Q: What does LAK on r2SCAN geometries give for an In atom (bonded to 6 O; 3.97 Å from the defect) at interstitial H (charge -1; as H on metal; nearest metals In at 1.8 Å, Zn at 2.0 Å, Ga at 2.7 Å, In at 2.8 Å and Zn at 2.9 Å) in amorphous mixed oxide of indium, gallium and zinc in the atomic proportions 3:1:2 (remark: such values missed their lab check, which had only other elements; a learned potential made the glass; usually not the lowest form at this charge; includes a lasting rearrangement of the glass)?
A: The ¹¹⁵In NQCC (C_Q) is 176 MHz.

Q: What does HSE06 on r2SCAN geometries give for an In atom (bonded to 6 O; 3.45 Å from the defect) at an O vacancy holding two H (charge 0; as two H on metals; the missing O was bonded to 1 In and 2 Zn; nearest metals Zn at 2.0 Å, In at 2.1 Å, Zn at 2.3 Å, In at 3.4 Å and In at 3.4 Å) in amorphous indium zinc oxide with an atomic In:Zn ratio of 2:1 (remark: such values missed their lab check, which had only other elements; a learned potential made the glass)?
A: The ¹¹⁵In NQCC (C_Q) is -207 MHz.

Task: estimate the HSE06 on r2SCAN geometries result for an In atom (bonded to 6 O; 3.89 Å from the defect) at an O vacancy holding one H (charge +1; as H on metal; the missing O was bonded to 2 In and 2 Zn; nearest metals Zn at 1.9 Å, Zn at 2.0 Å, In at 2.2 Å, In at 2.4 Å and Ga at 3.3 Å) in amorphous mixed oxide of indium, gallium and zinc in the atomic proportions 5:1:3 (remark: such values missed their lab check, which had only other elements; a learned potential made the glass).
Answer: ¹¹⁵In NQCC (C_Q) 108 MHz

Q: What does HSE06 on r2SCAN geometries give for an In atom (bonded to 5 O; 3.90 Å from the defect) at an O vacancy (charge 0; the missing O was bonded to 2 In and 1 Ga; nearest metals Ga at 1.4 Å, In at 2.1 Å, In at 2.5 Å, Ga at 2.9 Å and Ga at 3.3 Å) in amorphous indium gallium oxide with an atomic In:Ga ratio of 1:2 (remark: such values missed their lab check, which had only other elements; a learned potential made the glass; the sign means little, as η is near 1)?
A: The ¹¹⁵In NQCC (C_Q) is -188 MHz.